Calculated properties

tetragonal NaIn5Te8 (No. 111)
functional: r²SCAN+rVV10
E_form: -0.49 eV atom⁻¹

hexagonal V3S4 (No. 176), spin polarization neglected
functional: r²SCAN+rVV10
E_form: -1.18 eV atom⁻¹

cubic Fe64Si63As (No. 221)
functional: r2SCAN meta-GGA
E_form: -0.25 eV atom⁻¹

BiCuOSe (P4/nmm)
functional: r2SCAN meta-GGA
E_form: -0.72 eV atom⁻¹

trigonal Co36O37 (No. 156)
functional: r²SCAN+U
E_form: -1.18 eV atom⁻¹

orthorhombic Y3Co2Al9 (No. 71)
functional: r2SCAN meta-GGA
E_form: -0.47 eV atom⁻¹

tetragonal Lu2Re3Si5 (No. 128)
functional: r2SCAN meta-GGA
E_form: -0.59 eV atom⁻¹

rhombohedral Mn3WO6 (No. 148)
functional: r²SCANh
E_form: -2.18 eV atom⁻¹

trigonal NiGeTeO6 (No. 149)
functional: HSE06 hybrid DFT
E_form: -1.31 eV atom⁻¹

triclinic Y7Zr8IrN16 (No. 2)
functional: r2SCAN meta-GGA
E_form: -1.78 eV atom⁻¹

Nb5W4 (P-3m1)
functional: r2SCAN meta-GGA
E_form: -0.05 eV atom⁻¹

NdBrF2 (P21/m)
functional: r²SCAN+rVV10
E_form: -3.73 eV atom⁻¹

cubic YRuGa3 (No. 221)
functional: r2SCAN meta-GGA
E_form: -0.63 eV atom⁻¹

hexagonal Ir2Sn3 (No. 194)
functional: r2SCAN meta-GGA
E_form: -0.26 eV atom⁻¹

tetragonal Ba4CaAu2O8 (No. 139)
functional: r2SCAN meta-GGA
E_form: -2.06 eV atom⁻¹

tetragonal Ta4FeP (No. 124)
functional: r2SCAN meta-GGA
E_form: -0.38 eV atom⁻¹

tetragonal RbClF (No. 123)
functional: r²SCAN+rVV10
E_form: -1.99 eV atom⁻¹

orthorhombic Ti3CO2 (No. 70)
functional: r2SCAN meta-GGA
E_form: -2.19 eV atom⁻¹

Ra2ErO3Cl (P4/nmm)
functional: r2SCAN meta-GGA
E_form: -3.21 eV atom⁻¹

RbNa3Li12Ge4O16 (I4/m)
functional: r2SCAN meta-GGA
E_form: -2.09 eV atom⁻¹

tetragonal HfVGa (No. 139)
functional: DFT (PBEsol)
E_form: -0.37 eV atom⁻¹

D023 Pd3In
functional: r2SCAN meta-GGA
E_form: -0.50 eV atom⁻¹

tetragonal CaPd6Bi (No. 123)
functional: revTPSS
E_form: -0.38 eV atom⁻¹

orthorhombic Hf3Zn4Ga4 (No. 71)
functional: r2SCAN meta-GGA
E_form: -0.32 eV atom⁻¹

tetragonal BaRhSn (No. 129)
functional: r2SCAN meta-GGA
E_form: -0.64 eV atom⁻¹

orthorhombic BaGd2NiO5 (No. 71)
functional: r2SCAN meta-GGA
E_form: -2.99 eV atom⁻¹

Li2Al2SiO6 (C222)
functional: HSE06 hybrid DFT
E_form: -2.87 eV atom⁻¹

monoclinic Mg2Sn2AsP3 (No. 5)
functional: r²SCAN+rVV10
E_form: -0.40 eV atom⁻¹

spherocobaltite (CoCO3)
functional: r2SCAN meta-GGA
E_form: -1.38 eV atom⁻¹
expt.: formation enthalpy -713 kJ/mol (298 K)

CoZn3 (I4/mmm)
functional: r2SCAN meta-GGA
E_form: -0.03 eV atom⁻¹

tetragonal Ag2AlBSe4 (No. 82)
functional: r2SCAN meta-GGA
E_form: -0.43 eV atom⁻¹

double perovskite Ca3TeO6
functional: vdW-DF-cx
E_form: -2.54 eV atom⁻¹